formula	space group	theory	remark	energy of mixing from Fe2Ga2Ge and Fe2Ga2Si in the P-3m1 structure [meV/atom]	Poisson's ratio (Hill average)	longitudinal speed of sound in a polycrystal [km/s]	transverse speed of sound in a polycrystal [km/s]	elastic Debye temperature [K]
Fe4Ga4SiGe	C2/m	PBEsol	not the ground state	7.061	0.271	5.271	2.956	412.6